[HSE06 hybrid DFT] tetragonal Sr₂HoNbO₆ (I4/m) (remark: without spin-orbit coupling): assured density-of-states mass of the electrons in HSE06 = 2.77 mₑ, least vertical distance from the electrons' band to the next, near its edge, in HSE06, up to 5 eV = 0.00 eV